DFT results

PBE gives Co2InGe (Fm-3m) a magnetization M of 0.34 μB per atom.
PBEsol gives Pb2ZrTiO6 (P4mm) (+2.4% biaxial strain in the (001) plane) an a-axis length of 4.090 Å, a unit-cell edge length c of 8.163 Å, a density of 7.899 g/cm^3, a mean nearest-neighbor separation of 2.087 Å, a smallest first-neighbour distance of oxygen of 1.785 Å and a maximum first-shell bond length around oxygen of 2.078 Å.
LDA predicts that a freestanding sheet of CoCrCl₆ (uniaxial strain εxx = +4%, x ∥ shortest lattice vector) has an electron affinity χ of 5.52 eV.
LDA gives Zr6CoAl2 (P-62m) (+4.5% uniaxial strain along [11-20]) a calculated energy band gap of 0.00 eV.